Simulation summary

According to rev-vdW-DF2, Ru(CH2CHCHCH2) adsorbed on Ru(10-15) has a shortest bond from adsorbate Ru to surface Ru of 2.46 Å, a minimum adsorbate–surface C–Ru distance of 2.12 Å, a longest C-C bond length in the adsorbate of 1.46 Å and a Ru–C bond length in the adsorbate of 2.52 Å.